* Y substitution for Hf at the (011) twin boundary in m-HfO₂, substituting on the most compressed Hf site, charge -1, one solute atom per 1.13 nm²: r2SCAN (remark: not checked against measurements; no finite-size charge correction; the two grains differ in potential) E_seg relative to a substitutional site in bulk HfO₂ (negative if bound) -0.44 eV